Simulation summary

Ta2Rh3 intermetallic (Fdd2) was studied in hybrid DFT (HSE06), where its density of states within about 0.4 eV of the Fermi level equals 0.448 states/eV per atom.